DFT results

low-density amorphous structure of InGaZnO4 at 5.24 grams per cubic centimetre, Ga atom (bonded to 4 O; 3.77 Å from the defect) at an O vacancy holding one H (charge -1; as H on metal; the missing O was bonded to 1 In, 1 Ga and 1 Zn; nearest metals Zn at 1.6 Å, Ga at 2.1 Å, In at 2.7 Å, In at 3.6 Å and In at 3.7 Å) by HSE06 on r2SCAN geometries (remark: such values missed their lab check; a learned potential made the glass; metals trap two of the electrons, and in HSE06 such forms are almost never as stable as charge +1; includes a lasting rearrangement of the glass) -> gallium-71 quadrupolar coupling C_Q -15.5 MHz
amorphous In-Ga-Zn oxide (In:Ga:Zn = 2:1:1), Ga atom (bonded to 4 O; 3.94 Å from the defect) at interstitial H (charge -1; as H on metal; nearest metals Ga at 1.8 Å, In at 2.0 Å, Zn at 2.5 Å, In at 3.1 Å and Ga at 3.2 Å) by LAK on r2SCAN geometries (remark: such values missed their lab check; a learned potential made the glass; usually not the lowest form at this charge) -> gallium-71 quadrupolar coupling C_Q -15.6 MHz
amorphous Ga2O3, Ga atom (bonded to 4 O; 2.85 Å from the defect) at an O vacancy holding two H (charge 0; as two H on metals; the missing O was bonded to 4 Ga; nearest metals Ga at 1.8 Å, Ga at 2.1 Å, Ga at 2.2 Å, Ga at 2.3 Å and Ga at 3.2 Å) by HSE06 on r2SCAN geometries (remark: such values missed their lab check; a learned potential made the glass) -> gallium-71 quadrupolar coupling C_Q -21.6 MHz